Calculations on the reaction SiH2Cl2(g) → SiHCl2* + H* (dissociative adsorption) at the two atoms of one dimer (bare Si and bare Si) on 2×1 reconstruction of the clean Si(001) surface (A = 2.36 nm² per surface cell) with transition-state theory on r²SCAN+rVV10 (remark: this method missed its lab check on barriers) yield a log10(k/s⁻¹) from the adsorbed state at 800 °C of 11.4 and a log10(k/s⁻¹) from the adsorbed state at 1000 °C of 11.5. With transition-state theory on ωB97M-V//r²SCAN+rVV10 with a CCSD(T) cluster correction, we obtain for the reaction O-H* + SiHCl3 → O-SiHCl2* + HCl (first ligand exchange) on a-SiO₂ surface, OH coverage 4.1 nm⁻² (A = 1.45 nm² per surface cell) (remark: r2SCAN+rVV10 missed its lab check on barriers; one patch of a glass that a learned potential made) a log10(k/s⁻¹) from the adsorbed state at 300 °C of 2.0 and a log10(k/s⁻¹) from the adsorbed state at 400 °C of 3.4. Calculations on the reaction SiH2Cl* + H* → SiH2* + HCl(g) (elimination from an adsorbed fragment; the group's Cl leaves with the other site's H, and its Si atom bonds to that site) at neighbouring atoms of two dimers in one row (Ge-SiH2Cl and Ge-H) on H-terminated Si(001)-(2×1) except at the reaction site (A = 2.36 nm² per surface cell) with transition-state theory on rev-vdW-DF2//r²SCAN+rVV10 (remark: not checked against measurements) yield a lg(k/s⁻¹), path start → TS, at 400 °C of -4.5, a lg(k/s⁻¹), path start → TS, at 600 °C of -0.4, a lg(k/s⁻¹), path start → TS, at 800 °C of 2.1 and a lg(k/s⁻¹), path start → TS, at 1000 °C of 3.9. Calculations on the etch step (*C)2SiF2 + HF(g) + H2O(g) → (*C)SiF3 + *CH + H2O(g) (HF breaking the Si-C back bond, with H2O as the proton's relay; once the site has reacted with 1 HF) on hydrogen-terminated 4H-SiC(0001) with one Si-H bond per top-layer Si atom (simulation cell of 0.98 nm²) with transition-state theory on r²SCAN+rVV10 (remark: this method missed its lab check on barriers; on the hexagonally stacked one of this polytype's two terraces) yield a log10(k/s⁻¹) for barrier crossing from the adsorbed state at 25 °C of -27.1, a log10(k/s⁻¹) for barrier crossing from the adsorbed state at 250 °C of -11.2 and a log10(k/s⁻¹) for barrier crossing from the adsorbed state at 600 °C of -2.8. With transition-state theory on HSE06-D3(BJ)//r²SCAN+rVV10, we obtain for the reaction H* + H* → H2(g) (recombinative desorption) at neighbouring atoms of two dimers in one row (Ge-H and Ge-H) on hydrogen-passivated germanium (001) 2×1 surface at +1.5% strain parallel to the surface (A = 2.64 nm² per surface cell) (remark: r2SCAN+rVV10 missed its lab check on barriers) a log10 of the rate constant in s⁻¹ at 300 °C of -1.6, a log10 of the rate constant in s⁻¹ at 400 °C of 0.6 and a log10 of the rate constant in s⁻¹ at 500 °C of 2.3. With transition-state theory on RPBE//r²SCAN+rVV10, we obtain for the etch step *WOF + *F → WOF2(g) (the W is an adatom, and takes F from the terrace) on W(110) whose terrace holds 8.0 F atoms per nm² (surface area of 1.13 nm² per cell) (remark: not checked against measurements; a higher saddle may lie on the way; other bonds change too; the products lie above the transition state; the saddle may be that of another motion) a log10 of the rate constant for crossing the barrier (in s⁻¹) at 25 °C of -2.1, a log10 of the rate constant for crossing the barrier (in s⁻¹) at 250 °C of 4.2 and a log10 of the rate constant for crossing the barrier (in s⁻¹) at 600 °C of 7.6.